First-principles data

r²SCAN+rVV10 shifted to the HSE06 gap gives CeCl3F (C2/m) a static index of refraction (electronic only) of 2.20, an optical permittivity ε$_{opt}$ of 4.85, a real part of the complex refractive index at 589 nm of 2.64, a Δn (long-wavelength limit) of 0.226, a birefringence Δn at 589 nm of 0.400 and a direct absorption edge (α = 1 μm⁻¹) of 2.28 eV.